Computed values

We ran PET-MAD-S 1.6 (machine-learned potential) on Al6Sb2PAs3 (P31m) and found that its shear modulus (Hill average) is 36.10 GPa, its Young's modulus (Hill average) is 91.03 GPa, its highest zone-centre vibration of the computed cell is 415.2 cm⁻¹, its energy of mixing from Al2PAs and Al2SbAs in the P3m1 structure is 0.147 meV/atom, its Poisson's ratio (Hill average) is 0.261 and its Vickers hardness (empirical estimate) is 5.451 GPa. When In5GaAs3P3 (Pm, #6) is calculated with MACE-MPA-0+D3(BJ) (machine-learned potential), the shear modulus (Hill average) is 25.20 GPa, the Young's modulus (Hill average) is 67.06 GPa, the highest zone-centre vibration of the computed cell is 329.1 cm⁻¹ and the energy of mixing from In5GaP6 and In5GaAs6 in the Pm structure is -3.747 meV/atom. We ran PET-MAD-S 1.6 (machine-learned potential) on W6Mo (C2/m, #12) and found that its shear modulus (Hill average) is 120.9 GPa, its Young's modulus (Hill average) is 308.3 GPa, its Poisson's ratio (Hill average) is 0.275, its longitudinal speed of sound in a polycrystal is 4.666 km/s, its transverse speed of sound in a polycrystal is 2.600 km/s and its elastic Debye temperature is 342.8 K. When Pt4Bi7Sb (R3, #146) is calculated with PET-OMat-S (machine-learned potential), the shear modulus (Hill average) is 22.67 GPa, the Young's modulus (Hill average) is 61.68 GPa, the highest zone-centre vibration of the computed cell is 144.6 cm⁻¹, the energy of mixing from PtBi2 and PtSb2 in the Pa-3 structure is 5.107 meV/atom, the Poisson's ratio (Hill average) is 0.360 and the longitudinal speed of sound in a polycrystal is 2.882 km/s. When CoCu3 (R-3m, #166) is calculated with MACE-MPA-0 (machine-learned potential), the shear modulus (Hill average) is 55.03 GPa, the Young's modulus (Hill average) is 145.9 GPa, the elastic constant C11 is 246.9 GPa, the elastic constant C12 is 108.3 GPa, the elastic constant C13 is 74.36 GPa and the elastic constant C33 is 247.0 GPa. We ran PET-OMat-S (machine-learned potential) on RuGeS (Pmn21, #31) and found that its shear modulus (Hill average) is 82.57 GPa, its Young's modulus (Hill average) is 207.5 GPa and its Poisson's ratio (Hill average) is 0.256. We ran PET-OMAD-S (machine-learned potential) on MoSiC2 (P63mc, #186) and found that its shear modulus (Hill average) is 77.69 GPa, its Young's modulus (Hill average) is 207.6 GPa, its elastic constant C11 is 304.0 GPa, its elastic constant C12 is 127.9 GPa, its elastic constant C13 is 168.2 GPa and its elastic constant C33 is 391.3 GPa. We ran EAM (force field) on Au2Cu3Al5 (C2/m, #12) (remark: doubtful: it relaxed to a cell whose proportions differ from the given one's by over 8%) and found that its shear modulus (Hill average) is 17.03 GPa and its Young's modulus (Hill average) is 48.23 GPa. We ran PET-OMat-S (machine-learned potential) on NbMoAl10 (R-3, #148) and found that its shear modulus (Hill average) is 80.52 GPa, its Young's modulus (Hill average) is 192.5 GPa, its elastic constant C11 is 185.4 GPa, its elastic constant C12 is 29.72 GPa, its elastic constant C13 is 78.10 GPa and its elastic constant C33 is 228.8 GPa. When Zr2AlP (Pmn21, #31) is calculated with PET-MAD-S 1.6 (machine-learned potential), the shear modulus (Hill average) is 81.43 GPa, the Young's modulus (Hill average) is 201.2 GPa and the highest zone-centre vibration of the computed cell is 380.3 cm⁻¹. We ran PET-MAD-S 1.6 (machine-learned potential) on Cs3KF4 (Pm-3m, #221) and found that its shear modulus (Hill average) is 11.99 GPa, its Young's modulus (Hill average) is 31.11 GPa, its highest zone-centre vibration of the computed cell is 169.1 cm⁻¹, its Poisson's ratio (Hill average) is 0.297, its longitudinal speed of sound in a polycrystal is 3.156 km/s and its transverse speed of sound in a polycrystal is 1.696 km/s. When Ga3B2As4Sb (R3m, #160) is calculated with MACE-MPA-0+D3(BJ) (machine-learned potential), the shear modulus (Hill average) is 24.55 GPa, the Young's modulus (Hill average) is 65.73 GPa, the elastic constant C11 is 89.55 GPa, the elastic constant C12 is 36.43 GPa, the elastic constant C13 is 63.27 GPa and the elastic constant C33 is 150.0 GPa. When HfZr2CN2 (P3m1, #156) is calculated with PET-OMat-S (machine-learned potential), the shear modulus (Hill average) is 145.6 GPa, the Young's modulus (Hill average) is 361.2 GPa, the elastic constant C11 is 424.5 GPa, the elastic constant C12 is 129.5 GPa, the elastic constant C13 is 146.9 GPa and the elastic constant C33 is 395.4 GPa. When TiNbSi4 (F222, #22) is calculated with PET-OMat-S (machine-learned potential), the shear modulus (Hill average) is 116.1 GPa, the Young's modulus (Hill average) is 279.3 GPa and the Poisson's ratio (Hill average) is 0.203. When Al4AsP3 (P-43m) is calculated with PET-OMAD-S (machine-learned potential), the shear modulus (Hill average) is 40.51 GPa, the Young's modulus (Hill average) is 103.7 GPa, the highest zone-centre vibration of the computed cell is 419.5 cm⁻¹, the energy of mixing from AlP and AlAs in the F-43m structure is 4.045 meV/atom, the Poisson's ratio (Hill average) is 0.280 and the Vickers hardness (empirical estimate) is 6.117 GPa. We ran PET-MAD-S 1.6+D3(BJ) (machine-learned potential) on InGaSb2 (P3m1, #156) and found that its shear modulus (Hill average) is 24.56 GPa, its Young's modulus (Hill average) is 62.57 GPa, its elastic constant C11 is 79.99 GPa, its elastic constant C12 is 31.59 GPa, its elastic constant C13 is 23.28 GPa and its elastic constant C33 is 98.68 GPa.